Computed values

[r2SCAN] Au2Ba8RhSn (P2/m): plasma frequency = 1.57 eV, rms Fermi velocity = 2.31 ×10⁵ m/s, resistivity times mean free path = 51.4 ×10⁻¹⁶ Ω m², lowest plasma frequency = 1.51 eV, highest plasma frequency = 1.61 eV, resistivity times mean free path along best axis = 48.6 ×10⁻¹⁶ Ω m²
[r2SCAN] HfNbSn4 (I4/mcm): plasma frequency = 3.50 eV, rms Fermi velocity = 4.39 ×10⁵ m/s, resistivity times mean free path = 18.8 ×10⁻¹⁶ Ω m², lowest plasma frequency = 2.91 eV, highest plasma frequency = 4.46 eV, resistivity times mean free path along best axis = 11.6 ×10⁻¹⁶ Ω m²
[r2SCAN] Sc4Ti2Sn3C3 (C2/c): plasma frequency = 3.19 eV, rms Fermi velocity = 4.51 ×10⁵ m/s, resistivity times mean free path = 24.5 ×10⁻¹⁶ Ω m², lowest plasma frequency = 1.57 eV, highest plasma frequency = 3.78 eV, resistivity times mean free path along best axis = 18.0 ×10⁻¹⁶ Ω m²
[r2SCAN] Ca2Ni3PtSi4 (P-4m2): plasma frequency = 4.58 eV, rms Fermi velocity = 5.22 ×10⁵ m/s, resistivity times mean free path = 12.5 ×10⁻¹⁶ Ω m², lowest plasma frequency = 2.36 eV, highest plasma frequency = 5.35 eV, resistivity times mean free path along best axis = 9.09 ×10⁻¹⁶ Ω m²
[r2SCAN] CoY2 (Pnma): plasma frequency = 2.22 eV, rms Fermi velocity = 2.03 ×10⁵ m/s, resistivity times mean free path = 21.8 ×10⁻¹⁶ Ω m², lowest plasma frequency = 1.52 eV, highest plasma frequency = 3.02 eV, resistivity times mean free path along best axis = 12.8 ×10⁻¹⁶ Ω m²
[r2SCAN] Ba2Mg6CuZn (Fm-3m): plasma frequency = 3.22 eV, rms Fermi velocity = 5.94 ×10⁵ m/s, resistivity times mean free path = 29.3 ×10⁻¹⁶ Ω m², spin polarisation of current = 10 %
[r2SCAN] BiPd4Pt (C2/m): plasma frequency = 3.76 eV, rms Fermi velocity = 4.14 ×10⁵ m/s, resistivity times mean free path = 15.5 ×10⁻¹⁶ Ω m², lowest plasma frequency = 3.32 eV, highest plasma frequency = 4.00 eV, resistivity times mean free path along best axis = 13.5 ×10⁻¹⁶ Ω m²
[r2SCAN] C2CrY (P6_3/mmc): plasma frequency = 3.03 eV, rms Fermi velocity = 3.33 ×10⁵ m/s, resistivity times mean free path = 18.5 ×10⁻¹⁶ Ω m², lowest plasma frequency = 2.44 eV, highest plasma frequency = 3.28 eV, resistivity times mean free path along best axis = 15.4 ×10⁻¹⁶ Ω m²
[r2SCAN] Ru5PtAl6 (Immm): plasma frequency = 5.28 eV, rms Fermi velocity = 4.65 ×10⁵ m/s, resistivity times mean free path = 9.71 ×10⁻¹⁶ Ω m², lowest plasma frequency = 4.66 eV, highest plasma frequency = 5.62 eV, resistivity times mean free path along best axis = 8.71 ×10⁻¹⁶ Ω m²
[r2SCAN] BaLaMg2 (P4/mmm): plasma frequency = 3.16 eV, rms Fermi velocity = 4.14 ×10⁵ m/s, resistivity times mean free path = 21.8 ×10⁻¹⁶ Ω m², lowest plasma frequency = 2.71 eV, highest plasma frequency = 3.37 eV, resistivity times mean free path along best axis = 19.4 ×10⁻¹⁶ Ω m²
[r2SCAN] CaPdSn3 (I4mm): plasma frequency = 4.04 eV, rms Fermi velocity = 7.57 ×10⁵ m/s, resistivity times mean free path = 24.6 ×10⁻¹⁶ Ω m², lowest plasma frequency = 3.61 eV, highest plasma frequency = 4.24 eV, resistivity times mean free path along best axis = 23.2 ×10⁻¹⁶ Ω m²
[r2SCAN] IrPd2V (Ama2): plasma frequency = 2.38 eV, rms Fermi velocity = 1.86 ×10⁵ m/s, resistivity times mean free path = 17.7 ×10⁻¹⁶ Ω m², lowest plasma frequency = 1.29 eV, highest plasma frequency = 3.05 eV, resistivity times mean free path along best axis = 11.3 ×10⁻¹⁶ Ω m²
[r²SCAN+rVV10] CeCsI8Rb2 (P2/m): plasma frequency = 1.98 eV, rms Fermi velocity = 3.26 ×10⁵ m/s, resistivity times mean free path = 129 ×10⁻¹⁶ Ω m², highest plasma frequency = 3.41 eV, resistivity times mean free path along best axis = 45.8 ×10⁻¹⁶ Ω m², spin polarisation of current = -8 %
[r2SCAN] Al5CuSc6 (Cmmm): plasma frequency = 3.04 eV, rms Fermi velocity = 3.68 ×10⁵ m/s, resistivity times mean free path = 20.7 ×10⁻¹⁶ Ω m², lowest plasma frequency = 2.98 eV, highest plasma frequency = 3.15 eV, resistivity times mean free path along best axis = 18.9 ×10⁻¹⁶ Ω m²
[r2SCAN] AcLiN4Np2 (Cmcm): plasma frequency = 0.76 eV, rms Fermi velocity = 1.75 ×10⁵ m/s, resistivity times mean free path = 171 ×10⁻¹⁶ Ω m², lowest plasma frequency = 0.31 eV, highest plasma frequency = 1.14 eV, resistivity times mean free path along best axis = 79.4 ×10⁻¹⁶ Ω m²
[r²SCAN+rVV10] Br4I2Rb (Fddd): plasma frequency = 1.66 eV, rms Fermi velocity = 2.95 ×10⁵ m/s, resistivity times mean free path = 54.6 ×10⁻¹⁶ Ω m², lowest plasma frequency = 0.03 eV, highest plasma frequency = 2.47 eV, resistivity times mean free path along best axis = 25.2 ×10⁻¹⁶ Ω m²
[r2SCAN] Ga2RhZr2 (C2/m): plasma frequency = 3.08 eV, rms Fermi velocity = 3.38 ×10⁵ m/s, resistivity times mean free path = 19.2 ×10⁻¹⁶ Ω m², lowest plasma frequency = 2.06 eV, highest plasma frequency = 3.59 eV, resistivity times mean free path along best axis = 14.8 ×10⁻¹⁶ Ω m²
[r²SCAN+rVV10] PuRb2Se4Zr (P2/m): plasma frequency = 1.37 eV, rms Fermi velocity = 2.10 ×10⁵ m/s, resistivity times mean free path = 69.8 ×10⁻¹⁶ Ω m², lowest plasma frequency = 0.09 eV, highest plasma frequency = 1.92 eV, resistivity times mean free path along best axis = 38.2 ×10⁻¹⁶ Ω m²
[r2SCAN] STeW (F-43m): plasma frequency = 2.04 eV, rms Fermi velocity = 2.40 ×10⁵ m/s, resistivity times mean free path = 30.4 ×10⁻¹⁶ Ω m², spin polarisation of current = 50 %
[r2SCAN] Ni8ZnGe2 (Immm): plasma frequency = 3.47 eV, rms Fermi velocity = 3.00 ×10⁵ m/s, resistivity times mean free path = 14.1 ×10⁻¹⁶ Ω m², lowest plasma frequency = 2.94 eV, highest plasma frequency = 3.85 eV, resistivity times mean free path along best axis = 11.4 ×10⁻¹⁶ Ω m²
[r²SCAN+U] CuFe2O12P3 (C2/c): plasma frequency = 0.76 eV, rms Fermi velocity = 1.07 ×10⁵ m/s, resistivity times mean free path = 98.2 ×10⁻¹⁶ Ω m², lowest plasma frequency = 0.53 eV, highest plasma frequency = 0.99 eV, resistivity times mean free path along best axis = 63.2 ×10⁻¹⁶ Ω m²
[r2SCAN] CNSc6Sn2 (P4/mmm): plasma frequency = 3.18 eV, rms Fermi velocity = 3.61 ×10⁵ m/s, resistivity times mean free path = 17.6 ×10⁻¹⁶ Ω m², lowest plasma frequency = 2.97 eV, highest plasma frequency = 3.29 eV, resistivity times mean free path along best axis = 16.5 ×10⁻¹⁶ Ω m²
[r2SCAN] AsS2Y3 (Immm): plasma frequency = 5.51 eV, rms Fermi velocity = 8.37 ×10⁵ m/s, resistivity times mean free path = 14.0 ×10⁻¹⁶ Ω m², lowest plasma frequency = 5.26 eV, highest plasma frequency = 5.81 eV, resistivity times mean free path along best axis = 13.2 ×10⁻¹⁶ Ω m²
[r²SCAN+rVV10] BaCaBi3 (Pnna): plasma frequency = 2.37 eV, rms Fermi velocity = 5.43 ×10⁵ m/s, resistivity times mean free path = 50.9 ×10⁻¹⁶ Ω m², lowest plasma frequency = 1.59 eV, highest plasma frequency = 2.93 eV, resistivity times mean free path along best axis = 35.4 ×10⁻¹⁶ Ω m²
[r2SCAN] FeNb6W (I4/mmm): plasma frequency = 5.28 eV, rms Fermi velocity = 5.00 ×10⁵ m/s, resistivity times mean free path = 9.54 ×10⁻¹⁶ Ω m², lowest plasma frequency = 4.22 eV, highest plasma frequency = 5.73 eV, resistivity times mean free path along best axis = 8.16 ×10⁻¹⁶ Ω m²
[r2SCAN] LaScSn (P4/nmm): plasma frequency = 2.01 eV, rms Fermi velocity = 2.75 ×10⁵ m/s, resistivity times mean free path = 36.2 ×10⁻¹⁶ Ω m², lowest plasma frequency = 1.73 eV, highest plasma frequency = 2.13 eV, resistivity times mean free path along best axis = 32.7 ×10⁻¹⁶ Ω m²
[r2SCAN] Al7La2 (P-3m1): plasma frequency = 3.82 eV, rms Fermi velocity = 5.59 ×10⁵ m/s, resistivity times mean free path = 21.2 ×10⁻¹⁶ Ω m², lowest plasma frequency = 2.94 eV, highest plasma frequency = 4.19 eV, resistivity times mean free path along best axis = 17.6 ×10⁻¹⁶ Ω m²
[r2SCAN] Sc3HfIr4 (I4/mmm): plasma frequency = 5.53 eV, rms Fermi velocity = 6.26 ×10⁵ m/s, resistivity times mean free path = 10.9 ×10⁻¹⁶ Ω m², lowest plasma frequency = 2.50 eV, highest plasma frequency = 6.54 eV, resistivity times mean free path along best axis = 7.88 ×10⁻¹⁶ Ω m²
[r2SCAN] CSc5Se5 (C2/m): plasma frequency = 2.55 eV, rms Fermi velocity = 4.45 ×10⁵ m/s, resistivity times mean free path = 34.8 ×10⁻¹⁶ Ω m², lowest plasma frequency = 2.20 eV, highest plasma frequency = 3.01 eV, resistivity times mean free path along best axis = 26.9 ×10⁻¹⁶ Ω m²
[r2SCAN] Ni3Sn2Zr2 (R3m): plasma frequency = 2.17 eV, rms Fermi velocity = 2.71 ×10⁵ m/s, resistivity times mean free path = 29.0 ×10⁻¹⁶ Ω m², lowest plasma frequency = 2.16 eV, highest plasma frequency = 2.21 eV, resistivity times mean free path along best axis = 27.8 ×10⁻¹⁶ Ω m²
[r2SCAN] Cu4Dy3Si4 (Immm): plasma frequency = 3.18 eV, rms Fermi velocity = 5.74 ×10⁵ m/s, resistivity times mean free path = 29.8 ×10⁻¹⁶ Ω m², lowest plasma frequency = 2.47 eV, highest plasma frequency = 3.91 eV, resistivity times mean free path along best axis = 21.7 ×10⁻¹⁶ Ω m²
[r2SCAN] Ag3In3Zr2 (Pmmm): plasma frequency = 3.59 eV, rms Fermi velocity = 4.15 ×10⁵ m/s, resistivity times mean free path = 17.2 ×10⁻¹⁶ Ω m², lowest plasma frequency = 3.29 eV, highest plasma frequency = 3.87 eV, resistivity times mean free path along best axis = 15.5 ×10⁻¹⁶ Ω m²